rev-vdW-DF2 gives NiAs-type NbS a DOS within ~0.4 eV of EF of 0.628 states/eV per atom.

r2SCAN meta-GGA gives Y6ZnSe5 [C2/m] a DOS within ~0.4 eV of EF of 0.340 states/eV per atom.